Calculated properties

r²SCAN+U run on PtNiO₂ (space group R3̄m, no. 166) finished: field gradient Vzz (Ni) = 1.17 ×10²¹ V/m², field gradient's asymmetry (Ni) = 0.00, quadrupole coupling size (Ni) = 4.57 MHz, highest NQR line (Ni) = 2.29 MHz, field gradient Vzz (O) = 5.19 ×10²¹ V/m², field gradient's asymmetry (O) = 0.00
r²SCAN+rVV10 run on Ba8RhP3Br4 (space group R-3m) finished: field gradient Vzz (Rh) = -0.41 ×10²¹ V/m², field gradient's asymmetry (Rh) = 0.00, field gradient Vzz (P) = 1.53 ×10²¹ V/m², field gradient's asymmetry (P) = 0.07